Simulation summary

Within DFT (PBE), ZrSn2GeSi2N8 [Pm, monoclinic] is found to have an effective mass of electrons of 0.30 m₀.

ordered Cd0.8Hg0.2Te [R3m, rhombohedral] ((0001) biaxial strain, ε = -0.8%) was studied in revPBE, where its total energy per atom referenced to zero strain equals 0.878 meV/atom and its mean in-plane stress (negative in compression) equals -0.490 GPa.

Within SevenNet-0+D3(BJ) (machine-learned potential), ordered GaTe0.5Se0.5 [P-6m2, hexagonal] (uniaxial strain ε = +1.6% along [1-100]) is found to have a lowest zone-center optical phonon frequency (negative if imaginary) of 16.71 cm-1.

Within DFT (PBEsol), AuAg4In3 [P-6m2, hexagonal] is found to have a cell length a of 3.044 Å, a c lattice constant of 19.54 Å, a ρ of 10.30 g cm⁻³ and a mean nearest-neighbor separation of 2.893 Å.

Within PET-OMat-S (machine-learned potential), TaGeSi [P3_212, trigonal] is found to have a cell volume per atom of 15.6 Å^3/atom.

Within rev-vdW-DF2, ordered W0.25Mo0.75Te2 [P-6m2, hexagonal] (uniaxial strain ε = +3% along [1-100]) is found to have a computed bandgap energy of 0.63 eV.

Within r2SCAN meta-GGA, Pb3TeO6 [Cmcm, orthorhombic] is found to have an effective mass of electrons of 0.54 m₀.

Within HSE06@PBE, YInGa2O6 [Cm, monoclinic] (uniaxial strain ε = +2.4% along [100]) is found to have a computed smallest direct gap of 3.444 eV.

Within MACE-MPA-0 (machine-learned potential), In4PAs3 [R3m] is found to have an elastic stiffness c44 of 19.23 GPa.

Within MACE-MPA-0 (machine-learned potential), omega-phase titanium ((11-20) biaxial strain, ε = -0.8%) is found to have a total energy per atom referenced to zero strain of 1.483 meV/atom and a mean in-plane stress (negative in compression) of -1.744 GPa.

La2WO6 [I-42m, tetragonal] ((001) biaxial strain, ε = -2%) was studied in DFT (PBEsol), where its cell length a equals 4.171 Å, its c lattice constant equals 16.55 Å, its ρ equals 6.432 g cm⁻³, its mean nearest-neighbor separation equals 2.055 Å, its minimum distance from W to its nearest neighbors equals 1.787 Å and its d_max from W to its first coordination shell equals 1.787 Å.

Within DFT (PBEsol), ordered Mg0.25Cd0.5Zn0.25S [P3m1, trigonal] (remark: without LO-TO splitting) is found to have a top zone-centre optical mode of 370 cm-1.

Within TPSS, L12 MgAg3 [Pm-3m, cubic] is found to have a B0 of 90 GPa.

CuAu-ordered Ga0.5Al0.5N [P-4m2, tetragonal] was studied in DFT (PBE), where its cell volume per atom equals 11.2 Å^3/atom.

Within SevenNet-0 (machine-learned potential), HgRuP2 [R3m, rhombohedral] (remark: without LO-TO splitting) is found to have a top zone-centre optical mode of 384 cm-1.

Within DFT (PBE), Zr2SeTe3 [P3m1] (remark: doubtful: it includes the strain energy of another functional's geometry) is found to have an enthalpy of formation of -0.89 eV per atom.

cubic caesium cadmium chloride [Pm-3m, cubic] ((001) biaxial strain, ε∥ = +3%, ε⊥ = 0) was studied in SevenNet-l3i5+D3(BJ) (machine-learned potential), where its total energy per atom referenced to zero strain equals 11.24 meV/atom and its mean in-plane stress (negative in compression) equals 1.893 GPa.

ordered MgZr0.5Ti0.5O3 [P4/mmm, tetragonal] was studied in DFT (PBEsol), where its lowest zone-center optical phonon frequency (negative if imaginary) equals -302.1 cm-1.

Ag2BiAsO6 [R3, rhombohedral] was studied in MACE-MPA-0 (machine-learned potential) (remark: doubtful: it relaxed to a cell whose proportions differ from the given one's by over 8%), where its elastic stiffness c11 equals 122.9 GPa, its elastic stiffness c12 equals 60.03 GPa, its elastic stiffness c13 equals 40.61 GPa, its elastic stiffness c33 equals 65.66 GPa and its elastic stiffness c44 equals -6.39 GPa.

Within LDA (VWN), τ-MnAl [P4/mmm] is found to have a magnetic moment per atom of 1.15 μ_B/atom.

Within WC, Zn2AsI [R3m] is found to have a B0 of 35 GPa.

Within DFT (PBEsol), ordered Sr0.25Ca0.75F2 [Pm-3m, cubic] (uniaxial strain ε = +1% along [111]) is found to have a lowest zone-center optical phonon frequency (negative if imaginary) of 115.1 cm-1, a direction-averaged optical dielectric constant of 2.305, a n_avg (long-wavelength limit, mean over directions) of 1.518 and a birefringence Δn (ne − no) of -0.002.

ordered Sn0.2Si0.8C [R3m, rhombohedral] ((10-10) biaxial strain, ε = +2.4%) was studied in PET-OMAD-S (machine-learned potential), where its total energy per atom referenced to zero strain equals 18.16 meV/atom and its mean in-plane stress (negative in compression) equals 10.26 GPa.

Within optB88-vdW, ordered W0.5Mo0.5O3 [Imma, orthorhombic] (at 6 GPa) is found to have a cell volume per atom of 13.7 Å^3/atom.